Computed values

- Pd₃Nb₂Se₈ (Pbam, #55): revPBE effective mass of electrons 0.51 mₑ
- TaSbV₂O₁₀ (P4, #75): PBEsol effective mass of electrons 1.16 mₑ